Compound	System	Functional	Remark	²⁷Al isotropic hyperfine coupling constant [MHz]	²⁷Al anisotropic hyperfine constant b (A∥ = a + 2b) [MHz]
theta-Al2O3	N substitutional on O, charge +2, spin 1/2, on the O site with 3 Al at a mean 1.83 Å, about C1 symmetry, nucleus: Al with 5 O at 1.85 to 2.01 Å and 1 N at 2.08 Å, 2.08 Å from the atom with the most spin	r²SCAN on HSE06 geometries	the isotropic part lacks core polarization	-15.4	1.09
2H-AlN	C interstitial, charge +3, spin 1/2, about C3v symmetry, nucleus: Al with 4 N at 1.87 to 1.92 Å, 3.94 Å from the atom with the most spin, mean of 3 alike	PBEsol on HSE06 geometries	this charge is never the stable one; a lower, rearranged state exists; the isotropic part lacks core polarization	4.78	0.28